According to PET-OMat-S (machine-learned potential), tetragonal ZnCaBa in P4/nmm, #129 has a volume of 36.5 Å^3/atom.
According to MACE-MPA-0 (machine-learned potential), TaV2N in C2/m has a volume of 12.3 Å^3/atom.
At the PBEsol level, orthorhombic Ba2Sb2O7 in Cmcm, #63 shows a volume of 15.0 Å^3/atom.
According to r2SCAN, tetragonal Ir2FeTi3 in P4/mmm, #123 has a volume of 14.2 Å^3/atom.